formula	space group	case	functional	remark	result
AlCr5	Cmmm, no. 65	(010) face, 12.1-Å-thick slab	N12	doubtful: it includes the strain energy of another functional's geometry	surface energy 3.48 J/m2
Ag4Cu	P4/nmm	-	DFT (r2SCAN)	-	volume 16.2 Å³/atom